Calculated properties

When a substitutional Se impurity in Si (charge +1, spin 1/2, about Td symmetry, nucleus: Si with 4 Si at 2.36 Å, 5.92 Å from the atom with the most spin, mean of 24 alike) is calculated with PBEsol on HSE06 geometries (remark: the isotropic part lacks core polarization), the isotropic ²⁹Si hyperfine coupling a is -3.31 MHz and the axial ²⁹Si hyperfine coupling b (A∥ = a + 2b) is -0.07 MHz.
We ran DD-PBE0 on HSE06 geometries on a substitutional F impurity at the C site in 4H-SiC (4H polytype, charge +2, spin 1/2, on the quasi-cubic site of C, about Cs symmetry, nucleus: Si with 4 C at 1.88 to 1.92 Å, 2.9 Å from the atom with the most spin, mean of 2 alike) (remark: this charge is never the stable one; the isotropic part lacks core polarization) and found that its isotropic ²⁹Si hyperfine coupling a is -16.5 MHz and its axial ²⁹Si hyperfine coupling b (A∥ = a + 2b) is -0.75 MHz.
We ran HSE06 hybrid DFT on a substitutional As impurity at the Si site in beta-Si₃N₄ (charge -2, spin 1/2, about C1 symmetry, nucleus: Si with 4 N at 1.64 to 1.78 Å, 3.54 Å from the atom with the most spin) (remark: this charge is never the stable one; the isotropic part lacks core polarization) and found that its isotropic ²⁹Si hyperfine coupling a is 3.91 MHz and its axial ²⁹Si hyperfine coupling b (A∥ = a + 2b) is -1.82 MHz.